{"formula": "HfGeO4", "sg": "I-4m2, no. 119", "xc": "SevenNet-0 (machine-learned potential)", "K0 [GPa]": 169, "experiment": "HfGeO4 (I41/a): bulk modulus 242 GPa"}
{"formula": "ScPS2", "sg": "Cm, no. 8", "xc": "DFT-PBEsol", "volumetric mass density [g/cm^3]": 2.596, "⟨dNN⟩ [Å]": 2.304, "cell length a [Å]": 15.68, "length of lattice vector b [Å]": 3.570, "c lattice constant [Å]": 6.464, "conventional-cell β [°]": 98.05}
{"formula": "L12 TiCo3", "case": "+2.4% (110) biaxial strain", "xc": "PBEsol+DMFT", "maximum PM-phase persistent d-shell moment [μB]": 0.447, "max. instantaneous d moment [μB]": 1.616, "quasi-particle mass in units of the bare band mass": 1.768}
{"formula": "Cu2ZnSnS4", "sg": "I-4, no. 82", "case": "[001] axis strained uniaxially by -4.5%", "xc": "DFT-PBEsol", "lowest optical phonon frequency at Γ (imaginary shown as negative) [cm^-1]": 72.78}
{"formula": "CsKSn2O3", "sg": "C2, no. 5", "xc": "AK13", "me* [mₑ]": 1.00}
{"formula": "Mg4MnSe2Te3", "sg": "Imm2, no. 44", "case": "using the Cd4MnSe2Te3 cell parameters", "xc": "DFT-PBEsol", "lowest optical phonon frequency at Γ (imaginary shown as negative) [cm^-1]": 37.14}
{"formula": "Sc6YInO12", "sg": "R-3, no. 148", "xc": "DFT-PBEsol", "E_form [eV atom⁻¹]": -3.33}
{"formula": "Sr2CuAgF8", "sg": "Fmmm, no. 69", "xc": "SevenNet-l3i5 (machine-learned potential)", "speed of sound (shear waves, polycrystal) [km s⁻¹]": 2.246, "ΘD (elastic) [K]": 301.0}
{"formula": "Au2GaAlSe4", "sg": "I-42m, no. 121", "xc": "WC", "computed electronic band gap [eV]": 0.00}
{"formula": "GaAlN2", "sg": "P3m1, no. 156", "case": "+2.4% (10-10) biaxial strain", "xc": "DFT-PBEsol", "energy difference ΔE with respect to the unstrained lattice [meV per atom]": 14.51, "mean in-plane normal stress in the tension-positive convention [GPa]": 8.998}
{"formula": "LiHfRhSi", "sg": "F-43m", "xc": "DFT-PBEsol", "Poisson's ratio from the Hill-averaged bulk and shear moduli": 0.288, "longitudinal sound speed in the polycrystalline material [km s⁻¹]": 5.403, "speed of sound (shear waves, polycrystal) [km s⁻¹]": 2.949, "ΘD (elastic) [K]": 405.3}
{"formula": "Sr2BiSbO6", "sg": "R-3, no. 148", "xc": "MACE-MPA-0 (machine-learned potential)", "lowest optical phonon frequency at Γ (imaginary shown as negative) [cm^-1]": 62.99}